Compound; Case; Theory; Remark; Result
bare Al(111); "surface Al atom (bonded to 8 Al, and to Mo of the adsorbate; 0.1 Å above the adsorbate-free surface's top heavy atom) beside the adsorbed product of the step MoCl4* → MoCl3* + Cl* (earlier: MoCl5 dissociates at its bond to Cl), coverage 0.91 per nm²"; RPBE ΔSCF on r²SCAN+rVV10 geometries; "its lab check passed, but had no case like this; the product may have lower forms"; "Al 2p3/2 core-level binding energy relative to EF (calibrated against one experimental peak) 72.31 eV; ΔBE(Al 2p3/2) vs. the substrate peak -0.33 eV"
bare RuAl(110); "surface Al atom (bonded to 6 Ru and 2 Al, and to O of the adsorbate; 0.1 Å above the adsorbate-free surface's top heavy atom) beside intact adsorbed AlMe2(OiPr), coverage 1.00 per nm²"; RPBE ΔSCF on r²SCAN+rVV10 geometries; "its lab check passed, but had no case like this; its calibration, in a metal, may not carry over; at best metastable, as a reacted form is lower"; Al 2p3/2 core-level binding energy relative to EF (calibrated against one experimental peak) 72.38 eV
a-Al2O3 (7.2 OH/nm²); "surface Al atom (bonded to 5 O, and to N of the adsorbate; 1.9 Å below the adsorbate-free surface's top heavy atom) beside intact adsorbed tBuNH2, surface coverage 0.90 nm⁻²"; r²SCAN ΔSCF on r²SCAN+rVV10 geometries; "one small patch, and a learned potential made the glass; the surface is metastable, as it has a lower form; its calibration, in a metal, may not carry over"; Al 2p3/2 BE (vs. E_vac of the adsorbate-free surface, one-point calibration to experiment) 79.83 eV
bare AlN(10-10) surface; "surface Al atom (bonded to 3 N, and to O of the adsorbate; 0.1 Å above the adsorbate-free surface's top heavy atom) beside intact adsorbed CO2, surface coverage 1.08 nm⁻²"; HSE06 ΔSCF on r²SCAN+rVV10 geometries; "its lab check passed, but had no case like this; its calibration, in a metal, may not carry over"; Al 2p3/2 BE (vs. E_vac of the adsorbate-free surface, one-point calibration to experiment) 78.32 eV